First-principles data

Task: estimate the r²SCAN+U result for monoclinic Li2Co5O8 (C2/m).
Answer: mass per unit volume 5.45 g/cm^3 and E_hull (compound itself excluded from the hull) 88 meV per atom

Task: estimate the r²SCAN result for L21 Co2TaSi.
Answer: mass per unit volume 10.85 g/cm^3, E_coh per atom 5.87 eV/atom and density of states at the Fermi energy 0.261 per eV per atom

Task: estimate the GGA-PBE result for tetragonal LaRuGe3 (I4mm).
Answer: mass per unit volume 7.50 g/cm^3, E_hull (compound itself excluded from the hull) -45 meV per atom, E_coh per atom 5.06 eV/atom and density of states at the Fermi energy 0.42 per eV per atom

Task: estimate the r²SCAN+rVV10 result for tetragonal CuMn3Se4 (I-42m).
Answer: mass per unit volume 4.88 g/cm^3, E_hull (compound itself excluded from the hull) 61 meV per atom, E_coh per atom 3.86 eV/atom and density of states at the Fermi energy 0.46 per eV per atom

Task: estimate the r²SCAN+D4 result for tetragonal Ag2CuSO4 (I4/mmm).
Answer: mass per unit volume 6.16 g/cm^3

Q: What does r²SCAN+U give for monoclinic Fe2Rh3O8 (C2/m)?
A: The mass per unit volume is 5.99 g/cm^3 and the E_hull (compound itself excluded from the hull) is 25 meV per atom.

Q: What does GGA-PBE give for rhombohedral MgIn3 (R-3m)?
A: The mass per unit volume is 5.98 g/cm^3, the E_hull (compound itself excluded from the hull) is 15 meV per atom, the E_coh per atom is 2.14 eV/atom and the density of states at the Fermi energy is 0.50 per eV per atom.

Task: estimate the r²SCAN result for trigonal Sr2CaF6 (P-3m1).
Answer: mass per unit volume 3.98 g/cm^3, E_hull (compound itself excluded from the hull) 11 meV per atom and E_coh per atom 5.45 eV/atom

Q: What does GGA-PBE give for cubic HoPdBi (F-43m)?
A: The mass per unit volume is 10.58 g/cm^3, the E_hull (compound itself excluded from the hull) is -145 meV per atom and the density of states at the Fermi energy is 0.019 per eV per atom.

Q: What does r²SCAN give for orthorhombic CoSiN2 (Pna2_1)?
A: The mass per unit volume is 4.70 g/cm^3, the E_hull (compound itself excluded from the hull) is 44 meV per atom and the E_coh per atom is 5.45 eV/atom.

Q: What does r²SCAN+rVV10 give for hexagonal BaAuP (P6_3/mmc)?
A: The mass per unit volume is 7.98 g/cm^3, the E_hull (compound itself excluded from the hull) is -76 meV per atom, the E_coh per atom is 4.23 eV/atom and the density of states at the Fermi energy is 0.08 per eV per atom.

Task: estimate the r²SCAN result for monoclinic Y2Fe3NiGe2Si2 (C2).
Answer: mass per unit volume 6.31 g/cm^3, E_coh per atom 4.97 eV/atom and density of states at the Fermi energy 0.433 per eV per atom